## Ta ad-cluster of 2 atoms on Pt(111), lowest flat-lying form
r²SCAN+rVV10 results
remark: the program warned about an electronic state
shortest Ta-Ta distance in the cluster: 3.19 Å
min. distance to a surface platinum atom: 2.34 Å
Σq_Bader over the cluster atoms: 2.56 e
μ_spin(cluster), Hirshfeld: 0.6 Bohr magnetons
adhesion energy relative to the free cluster frozen in its supported geometry (positive = bound): 14.06 eV